Simulation summary

Task: estimate the GGA-PBEsol result for cubic mercury(II) fluoride.
Answer: highest Gamma-point phonon wavenumber of the calculated cell 238.9 cm^-1

Q: What does SevenNet-0 (machine-learned potential) give for Pd3CuAg2 (P-3m1)?
A: The highest Gamma-point phonon wavenumber of the calculated cell is 178.9 cm^-1 and the ΔH_mix relative to PdCu (Pm-3m) and PdAg (Pm-3m) is 41.31 meV atom⁻¹.

Q: What does SevenNet-0 (machine-learned potential) give for Sc3InBi2O4 (#38)?
A: The highest Gamma-point phonon wavenumber of the calculated cell is 618.9 cm^-1.

Q: What does r²SCAN give for Cs2KInCl6 (#148)?
A: The highest Gamma-point phonon wavenumber of the calculated cell is 287.2 cm^-1.

Task: estimate the r²SCAN result for MgHgTeSe (#8).
Answer: highest Gamma-point phonon wavenumber of the calculated cell 278.5 cm^-1 and ΔH_mix relative to MgHgSe2 (Cm) and MgHgTe2 (Cm) -8.997 meV atom⁻¹

Task: estimate the r²SCAN result for Co2Pt (#164) (remark: doubtful: the result may have an error that comes from the set-up or the analysis).
Answer: highest Gamma-point phonon wavenumber of the calculated cell 291.3 cm^-1

Task: estimate the HSE06+D3(BJ) result for H2InBr5 (#1).
Answer: highest Gamma-point phonon wavenumber of the calculated cell 2438 cm^-1

Q: What does r²SCAN+D3(BJ)-ATM give for Zn2HfSnO6 (#146)?
A: The highest Gamma-point phonon wavenumber of the calculated cell is 664.1 cm^-1 and the ΔH_mix relative to ZnSnO3 (R-3) and ZnHfO3 (R-3) is 20.08 meV atom⁻¹.